With hybrid DFT (HSE06), we obtain for S substituting for O adjacent to Sn substituting for Si in alpha-quartz SiO2 (P3221, #154) (charge +1, spin 1/2, about C1 symmetry, nucleus: S with 1 Si at 2.17 Å and 1 Sn at 2.45 Å, part of the defect and with the most spin) (remark: the isotropic part lacks core polarization) a ³³S principal hyperfine coupling constant of smallest magnitude of -62.4 MHz, a principal component of A(³³S) with the second-largest magnitude of -65.1 MHz and a largest-magnitude principal component of A(³³S) of 187 MHz.